{"formula": "TaVPd", "sg": "P21/m", "case": "2 + 2 superlattice", "xc": "DFT-r2SCAN", "mean Ta–neighbor distance (14 nearest neighbors) [Å]": 2.928, "mean V–neighbor distance (14 nearest neighbors) [Å]": 2.871}